Within RPBE, grain boundary diffusion of N in bcc Mo along the Σ3(111)[1-10] symmetric tilt boundary (remark: the same calculation in r2SCAN missed its lab check) is found to have a migration barrier of the interstitial N (along [1-10]) of 1.79 eV and a migration barrier of the interstitial N (along [11-2]) of 1.81 eV.